First-principles data

SrMgAuAg [R3m] | DFT-PBEsol | formation energy: -0.46 eV/atom